Calculated properties

N-terminated tungsten carbide-structured TaN(0001) with a Mo(110) overlayer was studied in r²SCAN+rVV10, where its interfacial cleavage energy equals 5.81 J m-2, its interfacial work of adhesion (bounded above by 2γ of the metal) equals 5.81 J m-2, its contact angle (CA) equals 43.6 degrees and its film–substrate separation equals 1.49 Å. VRh3(100) (Pm-3m)/CaS(100) (Fm-3m) was studied in r²SCAN+rVV10 (remark: this method failed a lab check: work of separation), where its work of separation (WoS) equals 1.44 J m-2.